First-principles data

- IrBr₃ [C2/m], T = 600 K: r²SCAN+rVV10 frequency at 50% cumulative lattice thermal conductivity for 100 nm grains 44 1/cm, frequency at 90% cumulative lattice thermal conductivity for 100 nm grains 97 1/cm
- MgZn₃Te₄ [I4̄2m], T = 300 K: r²SCAN+rVV10 frequency at 50% cumulative lattice thermal conductivity for 100 nm grains 43 1/cm, frequency at 90% cumulative lattice thermal conductivity for 100 nm grains 90 1/cm
- ZnScGaO₄ [Imma], T = 300 K: r²SCAN frequency at 50% cumulative lattice thermal conductivity for 100 nm grains 91 1/cm, frequency at 90% cumulative lattice thermal conductivity for 100 nm grains 252 1/cm
- Ga₅As₃Se₃ [Pmm2], T = 300 K: r²SCAN+rVV10 frequency at 50% cumulative lattice thermal conductivity for 100 nm grains 65 1/cm, frequency at 90% cumulative lattice thermal conductivity for 100 nm grains 139 1/cm
- FrCmCl₄ [P1̄], T = 300 K: r²SCAN+rVV10 frequency at 50% cumulative lattice thermal conductivity for 100 nm grains 22 1/cm, frequency at 90% cumulative lattice thermal conductivity for 100 nm grains 83 1/cm
- Mg₃Ni₅O₈ [R3̄m], T = 600 K: r²SCAN+U frequency at 50% cumulative lattice thermal conductivity for 100 nm grains 122 1/cm, frequency at 90% cumulative lattice thermal conductivity for 100 nm grains 320 1/cm
- half-Heusler YPdBi, T = 300 K: r²SCAN frequency at 50% cumulative lattice thermal conductivity for 100 nm grains 61 1/cm, frequency at 90% cumulative lattice thermal conductivity for 100 nm grains 110 1/cm
- MnFe3Te4 [Cm], at 300 K: r²SCAN frequency at 50% cumulative lattice thermal conductivity for 100 nm grains 34 1/cm, frequency at 90% cumulative lattice thermal conductivity for 100 nm grains 60 1/cm
- Sr₂CdZnO₂S₂ [P3m1], T = 300 K: r²SCAN frequency at 50% cumulative lattice thermal conductivity for 100 nm grains 73 1/cm, frequency at 90% cumulative lattice thermal conductivity for 100 nm grains 179 1/cm
- Sr6AlIr2O12 [C2/m], at 300 K: r²SCAN frequency at 50% cumulative lattice thermal conductivity for 100 nm grains 69 1/cm, frequency at 90% cumulative lattice thermal conductivity for 100 nm grains 200 1/cm
- Mn₃(AsO₄)₂ [P2₁/c], T = 300 K: r²SCAN+U frequency at 50% cumulative lattice thermal conductivity for 100 nm grains 77 1/cm, frequency at 90% cumulative lattice thermal conductivity for 100 nm grains 249 1/cm
- K₂MnU₃O₁₁ [R3̄c], T = 600 K: r²SCAN+U frequency at 50% cumulative lattice thermal conductivity for 100 nm grains 56 1/cm, frequency at 90% cumulative lattice thermal conductivity for 100 nm grains 677 1/cm
- Lu2Ti2O7 [C2/m], at 300 K: r²SCAN frequency at 50% cumulative lattice thermal conductivity for 100 nm grains 69 1/cm, frequency at 90% cumulative lattice thermal conductivity for 100 nm grains 335 1/cm
- SrMn₂AsP [I4mm], T = 300 K: r²SCAN frequency at 50% cumulative lattice thermal conductivity for 100 nm grains 70 1/cm, frequency at 90% cumulative lattice thermal conductivity for 100 nm grains 178 1/cm
- BaAl₂S₄ [Cccm], T = 600 K: r²SCAN+rVV10 frequency at 50% cumulative lattice thermal conductivity for 100 nm grains 102 1/cm, frequency at 90% cumulative lattice thermal conductivity for 100 nm grains 272 1/cm
- KCrP₂S₇ [C2], T = 300 K: r²SCAN frequency at 50% cumulative lattice thermal conductivity for 100 nm grains 67 1/cm, frequency at 90% cumulative lattice thermal conductivity for 100 nm grains 262 1/cm
- Sr₂HoRuO₆ [P2₁/c], T = 300 K: r²SCAN frequency at 50% cumulative lattice thermal conductivity for 100 nm grains 71 1/cm, frequency at 90% cumulative lattice thermal conductivity for 100 nm grains 199 1/cm
- alpha-BeSO₄, T = 300 K: r²SCAN frequency at 50% cumulative lattice thermal conductivity for 100 nm grains 127 1/cm, frequency at 90% cumulative lattice thermal conductivity for 100 nm grains 255 1/cm
- Ca2PtN2 [I4/mmm], at 300 K: r²SCAN frequency at 50% cumulative lattice thermal conductivity for 100 nm grains 80 1/cm, frequency at 90% cumulative lattice thermal conductivity for 100 nm grains 226 1/cm
- CaCTeO5 [Pbca], at 300 K: r²SCAN frequency at 50% cumulative lattice thermal conductivity for 100 nm grains 50 1/cm, frequency at 90% cumulative lattice thermal conductivity for 100 nm grains 181 1/cm
- InRuO₄ [P2/c], T = 300 K: r²SCAN frequency at 50% cumulative lattice thermal conductivity for 100 nm grains 97 1/cm, frequency at 90% cumulative lattice thermal conductivity for 100 nm grains 236 1/cm
- rock-salt SrTe [Fm-3m], at 600 K: r²SCAN+rVV10 frequency at 50% cumulative lattice thermal conductivity for 100 nm grains 65 1/cm, frequency at 90% cumulative lattice thermal conductivity for 100 nm grains 96 1/cm
- SrPtWO₆ [P312], T = 600 K: r²SCAN frequency at 50% cumulative lattice thermal conductivity for 100 nm grains 61 1/cm, frequency at 90% cumulative lattice thermal conductivity for 100 nm grains 214 1/cm
- CsYZnSe₃ [Cmcm], T = 300 K: r²SCAN+rVV10 frequency at 50% cumulative lattice thermal conductivity for 100 nm grains 54 1/cm, frequency at 90% cumulative lattice thermal conductivity for 100 nm grains 155 1/cm
- Ca₅As₄P₄ [C2/m], T = 300 K: r²SCAN frequency at 50% cumulative lattice thermal conductivity for 100 nm grains 87 1/cm, frequency at 90% cumulative lattice thermal conductivity for 100 nm grains 160 1/cm
- Mg30NiFeO32 [P4/mmm], at 300 K: r²SCAN+U frequency at 50% cumulative lattice thermal conductivity for 100 nm grains 168 1/cm, frequency at 90% cumulative lattice thermal conductivity for 100 nm grains 401 1/cm
- LiCaVF6 [P312], at 300 K: r²SCAN+U frequency at 50% cumulative lattice thermal conductivity for 100 nm grains 77 1/cm, frequency at 90% cumulative lattice thermal conductivity for 100 nm grains 215 1/cm
- melilite-type Ba₂ZnGe₂O₇, T = 600 K: r²SCAN frequency at 50% cumulative lattice thermal conductivity for 100 nm grains 45 1/cm, frequency at 90% cumulative lattice thermal conductivity for 100 nm grains 355 1/cm
- Cd₄Be₃Si₃O₁₂S [P4̄3n], T = 300 K: r²SCAN frequency at 50% cumulative lattice thermal conductivity for 100 nm grains 57 1/cm, frequency at 90% cumulative lattice thermal conductivity for 100 nm grains 297 1/cm
- Ba₂CaGa₂As₄ [C2/m], T = 300 K: r²SCAN+rVV10 frequency at 50% cumulative lattice thermal conductivity for 100 nm grains 50 1/cm, frequency at 90% cumulative lattice thermal conductivity for 100 nm grains 110 1/cm
- SrTi(BO₃)₂ [R3̄], T = 600 K: r²SCAN frequency at 50% cumulative lattice thermal conductivity for 100 nm grains 84 1/cm, frequency at 90% cumulative lattice thermal conductivity for 100 nm grains 374 1/cm
- Zn₂Cr₃O₈ [P6₃mc], T = 600 K: r²SCAN+U frequency at 50% cumulative lattice thermal conductivity for 100 nm grains 82 1/cm, frequency at 90% cumulative lattice thermal conductivity for 100 nm grains 261 1/cm